reaction HCOOH* → HCO* + OH* on Ru(0001) precovered with 3.1 Me-amd per nm², 1.59 nm² cell, Me-amd: N,N'-dimethylacetamidinate by RPBE//rev-vdW-DF2 (remark: an adsorbed state may be short-lived) => reverse activation energy relative to the separately adsorbed products 0.86 eV
single Co adatom on Cu(111) with Sn in a quarter of its top layer by r²SCAN+rVV10 (remark: not checked against measurements; the added element's arrangement is assumed) => lowest-barrier direction's hop activation energy 0.477 eV
amorphous SiO₂ slab carrying 4.1 F atoms per nm² of surface, etch step (*O)3SiF + HF(g) + H2O(g) → (*O)2SiF2 + *OH + H2O(g) (HF breaking the Si-O back bond, with H2O as the proton's relay), central Si with r(Si–F) = 1.56 Å and r(Si–O) = 1.61, 1.62, 1.64 Å before reaction, scissile bond 1.64 Å, A_cell = 1.45 nm² by r²SCAN+rVV10 (remark: not checked against measurements; one patch of a glass that a learned potential made; one site of one small amorphous model; the surface is metastable, as it has a lower form) => combined adsorption energy E_ads of both molecules in the pre-reaction complex (negative if favourable) -1.16 eV, E(separated products) − E(separated reactants) -1.23 eV, energy of reaction for the most favourable site examined, with reactants and products at infinite separation -1.33 eV, adsorbed product complex energy with respect to the isolated reactants -1.85 eV, desorption energy of the gas-phase product 0.62 eV
amorphous In-Ga-Zn oxide (In:Ga:Zn = 2:1:3), O atom (bonded to 2 Ga and 1 Zn at 1.82 to 1.94 Å), defect-free, quenched sample 3 by HSE06 on r²SCAN geometries (remark: such values missed their lab check; a learned potential made the glass) => ¹⁷O C_Q 5.37 MHz
reaction Ta(HN(CH3)2)(N(CH3)2)3N* → Ta(N(CH3)2)3N* + HN(CH3)2* on N-terminated ε-TaN(10-11) by harmonic transition-state theory on rev-vdW-DF2 (remark: this method missed its lab check on barriers) => log10 k_fwd (s⁻¹) at 200 °C 11.8, log10 k_fwd (s⁻¹) at 300 °C 12.2, log10 k_fwd (s⁻¹) at 400 °C 12.4, log10 k_b (s⁻¹ per site, unit coverages) at 300 °C -5.3
W(100) without adsorbates, one impact of a neutral 15 eV He atom, projectile launched perpendicular to the surface, aimed to miss top-layer tungsten by 1.18 Å and tungsten 1.5 Å deep by 1.37 Å, 0 K substrate, depths taken from the highest host atom, negative above it by r²SCAN molecular dynamics (remark: one trajectory, not a mean) => distance of the incident particle from the nearest target atom 614.8 fs into the simulation 1.92 Å
2×1-reconstructed Si(001) with rebonded SB steps, otherwise H-terminated, reaction SiH3CH3(g) → SiH3* + CH3* (dissociative adsorption) at the two atoms of the upper terrace's last dimer (bare Si and bare Si), in-plane supercell area 4.73 nm² by r²SCAN+rVV10 (remark: a bare dimer is flat rather than buckled in some state) => product-state bond length of the newly formed Si–Si bond 2.34 Å, new C-Si bond length in the product 1.89 Å
reaction Zr(C₂H₄)Br₃* → ZrBr₃* + C₂H₄* on Al-terminated D0₂₃-ZrAl₃(110) by harmonic transition-state theory on optB88-vdW//rev-vdW-DF2 (remark: the same calculation in rev-vdW-DF2 missed its lab check on barriers) => log10 k_fwd (s⁻¹) at 200 °C 4.5, log10 k_fwd (s⁻¹) at 300 °C 6.0, log10 k_fwd (s⁻¹) at 400 °C 7.1, log10 k_b (s⁻¹ per site, unit coverages) at 300 °C 9.5
Si(NH₂)₂(OH)-N(SiH₃)₂ (silicon nitride cluster model) + H₂F₃⁻ in water at the first intermediate of Si-N cleavage, 3 further explicit waters, etchant at 1 mol/L, associative path; at this point: adduct by B3LYP-D4/C-PCM => Si–N distance to the leaving group 1.765 Å, Si–F bond distance (new bond) 1.717 Å, angle subtended at the central atom by the added group and the leaving group 96 degrees
reaction Zr(MeCp)2* → Zr(cyclo[C(CH2)CHCHCHCH])(MeCp)* + H* on Si-terminated ZrSi2(021) (axes c < a < b) by r²SCAN+rVV10//rev-vdW-DF2 (remark: the same calculation in rev-vdW-DF2 missed its lab check) => activation energy from the adsorbed reactant 1.31 eV
Ge–Ge bond cleavage by water in the Ge cluster model Ge(OH)F₂-GeH₃ in the aqueous phase, 3 additional explicit water molecules, pure water, direct pathway without an adduct, not the lowest path found by r²SCAN-D4/SMD//B3LYP-D4 (remark: this method missed its lab check; ωB97M-V's barriers for Ge and SiGe are far above those from measured etch rates) => Gibbs free energy barrier at 25 °C (largest rise from the reactants or any preceding minimum) 161.1 kJ mol⁻¹
sinoite (Si₂N₂O), vanadium substitutional on Si, charge -2, spin 3/2, about C1 symmetry, nucleus: Si with 1 O at 1.64 Å and 3 N at 1.65 to 1.75 Å, 3.1 Å from the atom with the most spin by r²SCAN on HSE06 geometries => spin-up minus spin-down electron count in the atom's Voronoi cell 0.010 electrons
α-Al₂O₃, Ga–La complex (Ga_Al–La_Al), defect charge of 0 by r2SCAN (remark: such values missed their lab check, which had only other elements) => initial-state shift in Al 2p core-electron binding energy (ΔCEBE) from its perfect-crystal value, for a single atom 2.3 Å from the defect center -0.23 eV, initial-state shift in Al 2p core-electron binding energy (ΔCEBE) from its perfect-crystal value, for a single atom 4.1 Å from the defect center -0.01 eV, initial-state shift in Al 2p core-electron binding energy (ΔCEBE) from its perfect-crystal value, for a single atom 4.3 Å from the defect center -0.09 eV
amorphous In-Ga-Zn oxide (In:Ga:Zn = 2:1:1), O atom (bonded to 2 In and 2 Ga; 2.91 Å from the defect) at an O vacancy (charge +2; the missing O was bonded to 2 In and 1 Ga; nearest metals In at 2.0 Å, In at 2.3 Å, Ga at 2.5 Å, In at 3.1 Å and In at 3.4 Å) by r2SCAN (remark: not checked against measurements; a learned potential made the glass; includes a lasting rearrangement of the glass; without the cell's charged background, about 0.2 eV higher per unit of positive charge; with the core hole its sign may differ) => initial-state O 1s core-level binding energy shift relative to the O average in the defect-free film 0.42 eV, initial-state ΔBE(O 1s) vs. the same atom without the defect 0.00 eV
gaseous Te(OiPr)2⁻, doublet, anion of: diisopropoxotellurium by ωB97X-D3(BJ) => zero-point energy 5.283 eV
monoclinic HfO₂ in P2₁/c, No. 14, Ir substitutional on Hf, charge +2, spin 3/2, about C1 symmetry, nucleus: O with 1 Ir at 1.88 Å and 2 Hf at 2.29 to 2.33 Å, 1.88 Å from the atom with the most spin by DD-PBE0 on HSE06 geometries (remark: the ground state is unsure) => isotropic hyperfine parameter a for ¹⁷O -9.36 MHz, electron–nuclear dipolar coupling constant T for ¹⁷O (A∥ = A_iso + 2T) -10.6 MHz, e²qQ/h for ¹⁷O -5.06 MHz, spin-up minus spin-down electron count in the atom's Voronoi cell 0.359 electrons
an extra F atom in amorphous Ti37Al27C36, in one cell, at the most stable site, with nearby atoms Al 1.90, Ti 2.14, Ti 2.38 Å away by r2SCAN (remark: a most stable site has a host atom moved to another place, and a lower one may have been missed; a learned potential made the glass) => ν_min of the three F modes (host fixed) 174 cm⁻¹, F vibrational frequency (host atoms fixed, middle of three modes) 268 cm⁻¹, F vibrational frequency (frozen host, highest of three modes) 340 cm⁻¹
amorphous Al2O3 between TaN(001) electrodes with 4.8 more O per nm², N atom (bonded to 4 Ta at 2.06 to 2.38 Å and 1 La at 2.48 Å; bonded to the added La; in the electrode's outer plane) at La on Ta's site (0.8 Å outside the electrode's outer plane) in a stack by PBEsol ΔSCF on r²SCAN geometries (remark: atoms' shifts narrowly missed their lab check; one small model of the interface; the stack has a lower, rebuilt form; includes a wider rearrangement of the stack; atoms move off their sites) => N 1s BE shift vs. the same atom without the defect -0.58 eV, N 1s binding-energy shift excluding final-state screening, vs. the same atom with no defect -0.64 eV, final-state term of ΔE_B(N 1s) relative to the same atom in the defect-free model 0.06 eV
As dangling bond (backed by two Ga) with added SH near the interface of Al2O3 on As-terminated GaAs(001), d = 0.7 Å into GaAs, interface 1: upper As-term. GaAs(001)/Al₂O₃ by r2SCAN (remark: one site in one model; one charge is only metastable; a lower structure may be missing; the passivant also bonds to other atoms; the same calculation in HSE06 missed its lab check) => energy of the +2/+1 transition level relative to the valence-band edge of GaAs -0.31 eV
vacuum-separated Hf₀.₅Zr₀.₅O₂ (100) slab containing 6 cation planes and constructed from the antipolar orthorhombic structure (space group Pbca), uncapped, strained +1.5% along both in-plane axes, Hf and Zr each occupying every other cation plane, face indexed on a 10.0 × 5.2 × 5.1 Å lattice by HSE06 on r²SCAN+rVV10 geometries (remark: not checked against measurements; it may have no barrier to the lower form; only metastable) => surface energy σ (mean of both faces, relative to the equally strained crystal) 1.7 J/m2, total energy referenced to the zero-strain bulk monoclinic phase (space group P21/c) 574.4 meV per cation, magnitude of the vacuum-level offset between the two faces 0.00 eV
beta-Ga2O3 in C2/m, C on O's site next to Zn on Ga's site, in its lowest form at each charge by r2SCAN (remark: not checked against measurements) => relaxation volume for q = +3, E_F at the VBM 7.3 Å^3, trace of the relaxation volume tensor for q = +3, E_F at the CBM 28.9 Å^3, dΔE_f/dε for (001) in-plane biaxial strain (positive in tension), q = +3, ε_F = 0 at the VBM -105 meV/%, linear coefficient of E_f(ε) for uniaxial stress in the [100] direction, ε > 0 in tension, charge state +3, ε_F at the VBM -34 meV/%
InAl₃P₄ in P-43m, No. 215, B interstitial, ordered alloy by G0W0@r²SCAN + r²SCAN relaxation energies (remark: a lower state may be missing; an unsure finite-size correction; a charge may not be stable; the host's gap may be too narrow; not converged with the cell's size; not checked against measurements) => (2+/3+) triple donor level above the valence band 0.51 eV
Si vacancy with added 2 H near the interface of pseudomorphic Si0.5Ge0.5 on Si(001), distance from interface 1 into the Si: 3.4 Å by HISS (remark: one site in one model; not checked against measurements) => total energy gain from adding 2 free H atoms, charge state 0 throughout 6.53 eV, total energy gain from adding 2 free H atoms, charge state -2 throughout 5.93 eV, binding energy relative to 2 free H atoms (positive if bound), Fermi level at the VBM of Si₀.₅Ge₀.₅ 6.53 eV, E_b relative to 2 isolated H atoms (E_b > 0 if bound), E_F at the conduction band minimum of Si₀.₅Ge₀.₅ 6.01 eV
an O vacancy in amorphous In-Si-Zn oxide (In:Si:Zn = 3:1:2), mean over 3 sites with 2 In + 1 Zn around the O site by HSE06 (remark: a learned potential made the glass; not checked against measurements) => lowest single-hop barrier, charge +2, vacancy moving 0.54 eV
near-interface Ga dangling bond (3 × N back bonds) with OH added, SiO₂ on polar Al₀.₂₅Ga₀.₇₅N faces, in the Al₀.₂₅Ga₀.₇₅N layer, 0.6 Å from its metal-polar (0001) boundary with SiO₂ (interface 1) by HSE06 (remark: one site in one model; shallow levels aren't counted; a lower structure may be missing; the passivant also bonds to other atoms) => equilibrium trap charge state with the Fermi level at E_v of Al₀.₂₅Ga₀.₇₅N 2 e, stable charge q at the Al₀.₂₅Ga₀.₇₅N conduction-band edge Fermi level position 0.00 e
Ga_Mo in free-standing monolayer 2H-MoSe₂ by r²SCAN+rVV10 (remark: such values missed their lab check) => (0/+) donor level above the valence band -0.10 eV, (0/+) donor level below the conduction band 1.67 eV, CTL (+1/0) w.r.t. vacuum -5.68 eV, (−/0) acceptor level above the valence band 0.97 eV, (−/0) acceptor level below the conduction band 0.60 eV, CTL (0/-1) w.r.t. vacuum -4.61 eV
O vacancy near the amorphous La₂O₃/amorphous SiO₂ interface, 6.1 Å from interface 1 in a-La₂O₃, coordinated by 4 La by TASK (remark: one site in one model; the glass itself may hold the carrier; includes a wider rearrangement of the stack; not converged with the cell's size; the same calculation in HSE06 missed its lab check) => +1/0 CTL referenced to the VBM of amorphous La₂O₃ 4.04 eV
zinc-blende InP, Mg–P complex (Mg_In–P_In), charge 0, spin 1/2, about C1 symmetry, nucleus: In with 4 P at 2.54 to 2.61 Å, 6.46 Å from the atom with the most spin by HSE06 (remark: the isotropic part lacks core polarization) => indium-115 isotropic HFC constant 135 MHz, b(¹¹⁵In) (A∥ = a + 2b) 6.80 MHz
ZrSiO₄ in I4₁/amd, No. 141, P–vacancy complex (P_Si–v_Si), charge 0, spin 1/2, about Cs symmetry, nucleus: P with 4 O at 1.53 to 1.55 Å, part of the defect, 3.4 Å from the atom with the most spin by PBEsol on HSE06 geometries (remark: the isotropic part lacks core polarization; in a test radical the isotropic part was over 25% off the all-electron value) => A_iso(³¹P) -0.35 MHz, dipolar ³¹P hyperfine coupling T (A∥ = A_iso + 2T) 0.70 MHz
amorphous In-Ga-Zn-O (In:Ga:Zn = 3:1:2), O atom (neighbours Ga at 1.81 Å (which has 4 O), In at 2.07 Å (6 O), In at 2.14 Å (6 O)), pristine structure from quench run 6, 1 eV line broadening, absolute energy scale set by the measured peak of ZnO by r²SCAN with half a core hole (remark: such values missed their lab check; a learned potential made the glass) => O K-edge XANES onset energy at σ = 0.25 Mb 531.95 eV, center of gravity of the O K-edge absorption from 528 to 548 eV 538.93 eV, O K-edge XANES peak energy (peak 1 of 2) 535.9 eV, O K-edge photoabsorption peak location (no. 2 of 2) 540.0 eV
zinc-blende AlAs in F-43m, No. 216, Cr substitutional on Al, ground-state structure at each charge state q by r2SCAN (remark: not checked against measurements) => lowest of the three principal elastic dipole components, charge -1, Fermi level pinned to the VBM (positive = lattice dilation) -1.2 eV, median eigenvalue of P_ij for q = -1 and E_F = E_v (positive = lattice expansion) 3.2 eV, P_max(q = -1, E_F = E_VBM), largest eigenvalue of the elastic dipole tensor (positive = expansion) 3.2 eV
Y- and H-doped o-HfO₂ (Pca2₁), Y on 6.25% of cation sites and H on 3.12% of anion sites, fully relaxed, one Hf₃₀Y₂O₆₂H₂ SQS, uniform switching through the tetragonal P4_2/nmc structure by r²SCAN+rVV10 (remark: not checked against measurements) => transition-state energy for polarization switching, relative to the initial polar state 78.7 meV per formula unit, reaction energy of polarization switching, E_final − E_initial, without dopant rearrangement 19.5 meV per formula unit, half the switched polarization along c 50.0 μC/cm2